Calculated properties

Calculations on SnTaV₂O₈ in Cmmm, No. 65 with r2SCAN+U yield a magnetic polarization J of 0.26 T and a DOS spin polarization at EF of 100 %.
With r2SCAN, we obtain for EuB₅O₇F₃ in Cmc2₁, No. 36 a magnetic polarization J of 0.46 T.
Calculations on V₅MnRu₂ in I4/mmm, No. 139 with r2SCAN yield a magnetic polarization J of 0.004 T and a DOS spin polarization at EF of -54 %.
Calculations on Fe6CN2 in C2/m with r2SCAN yield a magnetic polarization J of 0.68 T and a DOS spin polarization at EF of -7 %.
Calculations on Rb₂Cu₃ZnF₁₂ in R3̄m, No. 166 with r2SCAN yield a magnetic polarization J of 0.070 T and a DOS spin polarization at EF of 52 %.
Calculations on ZnCoMnF₆ in P3̄1c, No. 163 with r2SCAN+U yield a magnetic polarization J of 0.22 T.
Calculations on Sr₃Fe₂RhO₉ in P4/mmm, No. 123 with r2SCAN+U yield a magnetic polarization J of 0.66 T and a DOS spin polarization at EF of -16 %.
Calculations on Rb₃NpF₆ in C2, No. 5 with r2SCAN yield a magnetic polarization J of 0.21 T.
With r2SCAN+rVV10, we obtain for MnAsTe4 in P2/m a magnetic polarization J of 0.19 T and a DOS spin polarization at EF of 13 %.
With r2SCAN+U, we obtain for Pu₃Cl₃F₅ in P6̄2m, No. 189 a magnetic polarization J of 0.72 T and a DOS spin polarization at EF of 100 %.
Calculations on Cs₂RbTiCl₆ in C2/m, No. 12 with r2SCAN+U+rVV10 yield a magnetic polarization J of 0.036 T.
With r2SCAN+U, we obtain for V₃O₅F₃ in Cc, No. 9 a magnetic polarization J of 0.19 T.
Calculations on NiCd in Fd3̄m, No. 227 with r2SCAN yield a magnetic polarization J of 0.18 T and a DOS spin polarization at EF of -23 %.
Calculations on MnH₂Cl₆ in C2/c, No. 15 with r2SCAN+U+rVV10 yield a magnetic polarization J of 0.18 T.
Calculations on Yb3Re2O10 in C2/m with r2SCAN yield a magnetic polarization J of 0.13 T and a DOS spin polarization at EF of -100 %.
Calculations on MoNi₄Rh in C2/m, No. 12 with r2SCAN yield a magnetic polarization J of 0.29 T and a DOS spin polarization at EF of -3 %.
With r2SCAN+U, we obtain for Li₂TlCrF₆ in C2/c, No. 15 a magnetic polarization J of 0.27 T.
With r2SCAN+U, we obtain for KNaPuF₆ in P3̄1c, No. 163 a magnetic polarization J of 0.28 T.
Calculations on RbMgCrF₆ in Imma, No. 74 with r2SCAN+U yield a magnetic polarization J of 0.26 T.
With r2SCAN+U, we obtain for Tl₂HgNpBr₆ in R3, No. 146 a magnetic polarization J of 0.082 T.
With r2SCAN+rVV10, we obtain for LaCeSbBr₂ in P3m1, No. 156 a magnetic polarization J of 0.083 T and a DOS spin polarization at EF of 39 %.
With r2SCAN, we obtain for TaFe₄Cu in F4̄3m, No. 216 a magnetic polarization J of 1.17 T and a DOS spin polarization at EF of -58 %.
With r2SCAN, we obtain for YU₃P₄ in Cmmm, No. 65 a magnetic polarization J of 0.50 T and a DOS spin polarization at EF of 62 %.
With r2SCAN, we obtain for V₂Rh₃Pt₃ in Pm, No. 6 a magnetic polarization J of 0.005 T and a DOS spin polarization at EF of -16 %.
Calculations on CaMgCoF₆ in P3̄1c, No. 163 with r2SCAN+U yield a magnetic polarization J of 0.30 T.
With r2SCAN+U, we obtain for Fe₉Ti₃O₁₆ in Pnnm, No. 58 a magnetic polarization J of 0.075 T.
With r2SCAN, we obtain for Na₃NpV₂S₆ in C2/m, No. 12 a magnetic polarization J of 0.39 T.
Calculations on C₂₆H₁₈Br₂Cl₂CuN₄O₆S₂ in P1̄, No. 2 with r2SCAN+rVV10 yield a magnetic polarization J of 0.017 T.
Calculations on La₂Zn₃Sn in Fmmm, No. 69 with r2SCAN yield a magnetic polarization J of 0.064 T and a DOS spin polarization at EF of 25 %.
With r2SCAN, we obtain for Cs₄RbPu₃O₁₂ in I4/mmm, No. 139 a magnetic polarization J of 0.097 T.
With r2SCAN+U, we obtain for K₂FeCr₂O₈·2H₂O in P1̄, No. 2 a magnetic polarization J of 0.20 T.
Calculations on PdPtAu in P3m1 with r2SCAN yield a magnetic polarization J of 0.094 T and a DOS spin polarization at EF of -37 %.